Computed values

## α-cristobalite SiO2(101) with 4.9 single silanols per nm², band of the antisymmetric C-H stretch of CH3 bonded to O (4 modes per cell) at the reacting site after the step O-H* + SiPh(OMe)3 → O-SiPh(OMe)2* + MeOH, 1.6 nm² cell
PBEsol results
remark: not checked against measurements; the product may have lower forms
IR intensity per cell with the field normal to the surface: 2.0 km/mol

## two-atom system of uncharged F and Ir in free space, lowest electronic state found, head-on collision, by centre-of-mass energy
scalar-relativistic PBE0 results
remark: not checked against measurements
turning-point distance for a collision energy of 1000 eV: 0.503 Å
turning-point distance for a collision energy of 3000 eV: 0.3432 Å